Simulation summary

r2SCAN+U gives orthorhombic LiPdCrO$_{4}$ in Imma a density of states effective mass for electrons of 2.5 m_0, an effective density of states in the conduction band at 300 K of 1e+20 per cm³, a separation between the lowest conduction band and the next one of the same spin of 0.00 eV, an effective mass of a hole (m*$_{h}$) of 4.0 m_0, a DOS effective mass m*$_{DOS}$ (holes) of 8.7 m_0 and an effective valence band density of states (300 K) of 6.5e+20 per cm³. DFT (r2SCAN) gives tetragonal SrAg$_{2}$F$_{8}$ in I$\bar{4}$ a density of states effective mass for electrons of 16 m_0, an effective density of states in the conduction band at 300 K of 1.6e+21 per cm³, an energy separation between the two lowest conduction bands of 0.01 eV, an effective mass of a hole (m*$_{h}$) of 29 m_0, a DOS effective mass m*$_{DOS}$ (holes) of 27 m_0 and an effective valence band density of states (300 K) of 3.5e+21 per cm³.